Simulation summary

amorphous InGaZnO_x (In/Ga/Zn molar ratio 2/1/3), Zn atom (bonded to 4 O at 1.89 to 2.20 Å), defect-free, quenched sample 4 | r2SCAN with semicore states (remark: such values missed their lab check; a learned potential made the glass) | quadrupole coupling C_Q of ⁶⁷Zn 29.1 MHz
amorphous gallium zinc oxide with an atomic Ga:Zn ratio of 1:1, Zn atom (bonded to 5 O; to 4 O without the defect; 3.26 Å from the defect) at an O vacancy holding two H (charge +2; as one H on metal and a hydroxyl; the missing O was bonded to 2 Ga and 1 Zn; nearest metals Ga at 1.5 Å, Zn at 2.4 Å, Ga at 2.5 Å, Zn at 3.1 Å and Zn at 3.3 Å) | LAK on r2SCAN geometries (remark: such values missed their lab check; a learned potential made the glass) | quadrupole coupling C_Q of ⁶⁷Zn -10.9 MHz
amorphous indium zinc oxide with an atomic In:Zn ratio of 1:5, Zn atom (bonded to 4 O; 3.93 Å from the defect) at interstitial H (charge -1; as H on metal; nearest metals Zn at 1.7 Å, Zn at 1.7 Å, Zn at 1.9 Å, Zn at 3.1 Å and Zn at 3.2 Å) | HSE06 on r2SCAN geometries (remark: such values missed their lab check; a learned potential made the glass; usually not the lowest form at this charge) | quadrupole coupling C_Q of ⁶⁷Zn 30.9 MHz
amorphous In-Ga-Zn oxide (In:Ga:Zn = 2:1:2), Zn atom (bonded to 4 O at 1.92 to 2.06 Å), defect-free, quenched sample 5 | r2SCAN with semicore states (remark: such values missed their lab check; a learned potential made the glass) | quadrupole coupling C_Q of ⁶⁷Zn -21.2 MHz
amorphous gallium zinc oxide with an atomic Ga:Zn ratio of 1:2, Zn atom (bonded to 4 O at 1.95 to 2.05 Å), defect-free, quenched sample 4 | r2SCAN with semicore states (remark: such values missed their lab check; a learned potential made the glass) | quadrupole coupling C_Q of ⁶⁷Zn 26.1 MHz
amorphous indium zinc oxide with an atomic In:Zn ratio of 2:1, Zn atom (bonded to 4 O; 3.78 Å from the defect) at an O vacancy holding one H (charge +1; as H on metal; the missing O was bonded to 3 In; nearest metals In at 1.7 Å, In at 2.0 Å, In at 3.3 Å, Zn at 3.5 Å and In at 3.6 Å) | r2SCAN (remark: such values missed their lab check; a learned potential made the glass; includes a lasting rearrangement of the glass) | quadrupole coupling C_Q of ⁶⁷Zn 16.9 MHz | field-gradient asymmetry η 0.63
amorphous In-Zn oxide (In:Zn = 1:2), Zn atom (bonded to 3 O; 3.92 Å from the defect) at an O vacancy (charge 0; the missing O was bonded to 2 In and 2 Zn; nearest metals Zn at 1.5 Å, Zn at 1.6 Å, In at 2.3 Å, In at 2.6 Å and Zn at 2.9 Å) | r2SCAN (remark: such values missed their lab check; a learned potential made the glass) | quadrupole coupling C_Q of ⁶⁷Zn 51.7 MHz | field-gradient asymmetry η 0.17
amorphous InGaZnO_x (In/Ga/Zn molar ratio 1/3/6), Zn atom (bonded to 4 O at 1.92 to 2.11 Å) (the lower in coupling of 2 such), defect-free, quenched sample 7 | LAK on r2SCAN geometries (remark: such values missed their lab check; a learned potential made the glass) | quadrupole coupling C_Q of ⁶⁷Zn 28.5 MHz